formula; space group; system; functional; result
PdInSn; R3m; -; PET-OMat-S (machine-learned potential); volume 22.1 Å³/atom
Co₂VW₂Si₄; #156; -; r2SCAN; N(E) within ~0.2 eV of E_F 0.263 states/eV per atom
Li₂TeCl₆; #162; +1.5% uniaxial strain along [1-100]; DSH; calculated direct band gap 4.502 eV
Cu2CdSiS2Te2; C2; -; HSE06; "calculated direct band gap 1.628 eV; median energy of optical excitations 5.215 eV"